Computed values

α-cristobalite SiO2(101) with 2.4 OSiMe3 and 2.4 OH per nm², reaction O-H* + HfCl4 → O-HfCl3* + HCl (first ligand exchange), 1.63 nm² cell by r²SCAN+rVV10 -> transition-state interatomic distance of the H–Cl bond made in the reaction 1.41 angstrom, transition-state interatomic distance of the Hf–O bond made in the reaction 2.05 angstrom, d(O–H) at the TS (bond cleaved) 1.46 angstrom, d(Hf–Cl) at the TS (bond cleaved) 2.64 angstrom, lower bound on the imaginary frequency of the transition state 429 cm^-1